Calculations on a Si dangling bond (backed by two Si and one Ge, a centre of the Pb family) near the interface of SiO2 on Si0.75Ge0.25(001) pseudomorphic to Si (0.9 Å into the Si0.75Ge0.25 from interface 1, total charge 0, reaction: Si-H + H2S → Si-SH + H2) with HISS (remark: one path at one site in one model; not checked against measurements) yield a saddle-point energy measured from the neutral passivated site and a gas-phase H2S molecule at infinite separation of 2.38 eV.